DFT results

Task: estimate the spin-polarised G0W0 from HSE06 result for ferrosoferric oxide in Imma (start: HSE06).
Answer: HSE06+G0W0 offset of the lowest empty d level above the conduction band minimum 0.00 eV

Q: What does spin-polarised G0W0 from HSE06 give for manganese(II) tellurite in Pnma (start: HSE06)?
A: The HSE06+G0W0 offset of the lowest empty d level above the conduction band minimum is 1.86 eV.

Q: What does spin-polarised G0W0 from HSE06 give for SnMnCu$_{2}$O$_{4}$ in C2/m (start: HSE06)?
A: The HSE06+G0W0 offset of the lowest empty d level above the conduction band minimum is 2.68 eV.

Q: What does spin-polarised G0W0 from HSE06 give for manganic fluoride in P6/m (start: HSE06)?
A: The HSE06+G0W0 offset of the lowest empty d level above the conduction band minimum is 0.00 eV.